First-principles data

We ran hybrid DFT (HSE06) on CuB3Se5 in P1 and found that its calculated VBM–CBM gap is 2.48 eV.
We ran r2SCAN+rVV10 on Sr2(HSO4)2(SO4) in P-1 and found that its magnetization M is 0.00 μ_B/atom.
When Cs2SrMgBi2 in Pmc2_1 is calculated with r2SCAN+rVV10, the magnetization M is 0.00 μ_B/atom.
We ran DFT (r2SCAN) on Li2Cu2ZnTe3 in P6_3mc and found that its magnetization M is 0.00 μ_B/atom.
We ran a learned potential, which relaxed it where DFT didn't on thallium selenite in Cm and found that its MLIP-optimized volume is 19.83 Å^3/atom, its formation energy from geometry optimization with a machine learning interatomic potential alone is -0.903 eV/atom and its MLIP E_hull (MLIP-relaxed structure) is 9 meV/atom.
When ZnCr2Se4 in Fd-3m (double counting: following, kelvin: 600) is calculated with PBEsol+DMFT at 600 K, paramagnetic, the paramagnetic bandgap E_g calculated with DMFT is 1.1 eV, the maximum persistent local magnetic moment along one axis in the paramagnetic state (DMFT) is 3.2 μ_B and the max. local √⟨m_z²⟩ (DMFT) is 3.42 μ_B. When ZnCr2Se4 (spinel, Fd-3m) is measured, the optical gap is 1.28 eV (absorption edge).
We ran DFT (r2SCAN) on KBa3CuO4 in I4mm and found that its formation energy from the elements is -2.20 eV/atom.
When VSeS in P3m1 is calculated with DFT (r2SCAN) (remark: the magnetic order is undecided), the maximum local moment m_max is 1.13 μ_B, the net magnetization is 0.20 T, the modulus of the electron spin polarization P(E_F) is 78 % and the energy by which FM order is favored over the best competing order is 2 meV per magnetic atom.